Computed values

Formula & Space group & Case & Method & Remark & Result \\
\hline
NbWRhIr & I4̄m2 & 193Ir Mössbauer spectrum & r2SCAN meta-GGA & - & iridium quadrupole splitting Δ -0.12 mm/s; EFG Vzz (Ir) -0.76 ×10²¹ V/m²; ηQ(Ir) 0.00 \\
Ba₃Ir₂Ga₄ & C2/m & 193Ir Mössbauer spectrum & r2SCAN meta-GGA & - & iridium quadrupole splitting Δ 2.02 mm/s; EFG Vzz (Ir) 12.2 ×10²¹ V/m²; ηQ(Ir) 0.66 \\
Ta₃Pd in contact with a-SiO₂ & - & - & r2SCAN meta-GGA & a learned potential made the glass & unrelaxed work of separation 1.512 J m-2 \\
Ce₂SiCl₂ & R3̄m & - & r2SCAN+rVV10 & - & mean net atomic charge of Ce from Bader analysis 1.67 e; mean net atomic charge of Si from Bader analysis -1.81 e; mean net atomic charge of Cl from Bader analysis -0.77 e \\
Mn₄NiAuN₂ & P6̄m2 & - & r2SCAN meta-GGA & - & Au quadrupolar coupling constant CQ (absolute value) 69.9 MHz; maximum gold nuclear quadrupole resonance (NQR) frequency 38.4 MHz \\
ordered W₀.₇₅Mo₀.₂₅Se₁.₅S₀.₅ & P3m1 & holes & HSE06 with spin–orbit coupling & - & maximum S²σ/τ at 300 K 4.9 ×10¹⁰ W/(m K² s); maximum S²σ/τ at 600 K 11 ×10¹⁰ W/(m K² s); maximum S²σ/τ at 900 K 20 ×10¹⁰ W/(m K² s) \\
BaYCuTe₃ & Cmcm & - & r2SCAN with spin–orbit coupling & The undoped crystal's own electrons and holes change the coefficient by 10 μV/K or more up to 10¹⁸ per cm³ at 600 K and up to 10¹⁹ at 900 K, and the second set's often at heavier doping and lower temperature too. Those values hang on the gap, and on giving electrons and holes the same relaxation time. r2SCAN usually makes a gap too narrow. HSE06 gives these bands a gap of 0.90 eV & intrinsic Sbb(300 K) -41 μV K⁻¹ \\
FeWN₂ & P6₃/mmc & - & r2SCAN meta-GGA & - & N(EF) with SOC 0.18 per eV per atom \\
Cr₂RuRh & Cm & - & r2SCAN with spin–orbit coupling & - & anisotropy constant K 1.23 MJ/m³; magnetocrystalline energy 0.21 meV per magnetic atom \\
TlSr2RuO6 & C2/m & - & r2SCAN with spin–orbit coupling & - & orbital moment of Ru with magnetisation in the [−0.16 1 −0.01] direction -0.027 Bohr magnetons; orbital moment of Ru with magnetisation in the [0.97 0.31 1] direction -0.025 Bohr magnetons \\
YBi3Cr4O12 & Pm & - & r2SCAN meta-GGA & - & Neel temperature 96 K; mean-field ordering temperature 136 K; ΘCW -141 K; bandwidth of spin-wave excitations 26 meV; max. magnon speed 8.9 km s⁻¹; slowest spin-wave velocity vsw 7.1 km s⁻¹ \\
ordered V₃Sn₀.₅Ge₀.₅ & Pm3̄ & - & r2SCAN with spin–orbit coupling & - & anisotropy constant K 0.024 MJ/m³; magnetocrystalline energy 0.0086 meV per magnetic atom \\
La₂Pd₂Pt₅Sb & P4/mbm & - & r2SCAN meta-GGA & - & EFG Vzz (La) 1.22 ×10²¹ V/m²; ηQ(La) 0.94; La quadrupolar coupling constant CQ (absolute value) 6.06 MHz; maximum lanthanum nuclear quadrupole resonance (NQR) frequency 1.18 MHz \\
Ba₃Mg₂Ga₄ & C2/m & - & r2SCAN meta-GGA & - & nearest-neighbour Ga–Ga distance 2.52 Å; closest Mg–Ga contact distance 2.70 Å; closest Ba–Ga contact distance 3.53 Å \\
U₂Cu₄As₅ & I4/mmm & - & r2SCAN meta-GGA & - & orbital-resolved DOS at EF for U 6d (eV⁻¹ per U atom) 0.21; orbital-resolved DOS at EF for U 5f (eV⁻¹ per U atom) 1.30; orbital-resolved DOS at EF for Cu 3d (eV⁻¹ per Cu atom) 0.13; orbital-resolved DOS at EF for As 4s (eV⁻¹ per As atom) 0.016; orbital-resolved DOS at EF for As 4p (eV⁻¹ per As atom) 0.29 \\
Ca2Pd3O8 & R-3m & holes & HSE06 with spin–orbit coupling & The holes are so heavy that they may hop rather than move in bands, which the calculation assumes & thermoelectric power at 900 K and a carrier density of 1e+18 cm⁻³ 896 μV K⁻¹; thermoelectric power at 900 K and a carrier density of 1e+19 cm⁻³ 698 μV K⁻¹; thermoelectric power at 900 K and a carrier density of 1e+20 cm⁻³ 500 μV K⁻¹; thermoelectric power at 900 K and a carrier density of 1e+21 cm⁻³ 302 μV K⁻¹ \\